Within PBEsol, substitutional lutetium on the zirconium site (LuZr) in cubic F6MgZr (1/4 substitution) is found to have a total spin moment ms of the cell of 1 Bohr magnetons and a largest local magnetic moment (spin contribution) of 0.162 Bohr magnetons.

the (001) Ca5Se4Te surface (I4/m) (11.9 Å thick film) was studied in optB86b-vdW, where its ionisation energy equals 4.92 eV.

Ta4NbFe (C2/m) was studied in PET-OMat-S (machine-learned potential), where its VRH shear modulus G equals 50.85 GPa, its isotropic Young's modulus in the Voigt–Reuss–Hill (VRH) scheme equals 140.1 GPa, its highest Gamma-point phonon wavenumber of the calculated cell equals 224.1 cm⁻¹, its alloy formation enthalpy from the C2/m parent compounds Ta5Fe and Nb5Fe equals -21.12 meV per atom, its Poisson's ratio (Hill) equals 0.377 and its longitudinal sound velocity vl (polycrystalline) equals 4.258 km s⁻¹.

The neutral cadmium self-interstitial (Cd(i)) in Cd4F6O (P42/nmc) (44-atom supercell, elemental reference states) was studied in BLYP (remark: doubtful: it includes the strain energy of another functional's geometry), where its energy of formation equals 2.89 eV.

Within r2SCAN+D3(BJ), I2La2Sn (P-3m1) is found to have a unit-cell edge length a of 4.633 Å and a lattice constant c of 10.90 Å.

As substituting for Sb (site 1 of 3) in SbTe (P-3m1) (1 in 24) was studied in r2SCAN+D3(BJ), where its substitutional energy equals 0.43 eV.

Within LDA, a nanosheet of GeSbTe3 (R3m) (layer count 2) is found to have a cleavage energy of 0.39 J/m².

Within vdW-DF-cx, substitutional cadmium on the indium site (CdIn) in GaInSb2 (C222) (1/8 substitution) (remark: doubtful: it includes the strain energy of another functional's geometry) is found to have a substitutional energy of 0.12 eV.

Within HSE06, CuS8Sc5 (F-43m) is found to have a conduction-band effective mass of 0.57 mₑ.

GaNiPdTi (F-43m) was studied in r2SCAN+rVV10, where its DOS within ~0.2 eV of EF equals 0.789 states/eV per atom and its mean carrier speed at the Fermi energy equals 3.023 10⁵ m/s.

Within PBEsol, a (001) film of MoIr2 (about 11 Å thick ({0001} on the underlying hexagonal axes), with Ni for the outermost Ir) is found to have a DOS within ~0.2 eV of EF of 0.976 states/eV per atom.

Within r2SCAN, Fe substituting for Cu (site 1 of 3) in La2AuCu4Sn3 (C222) (1 in 12) is found to have a substitutional energy of 0.74 eV.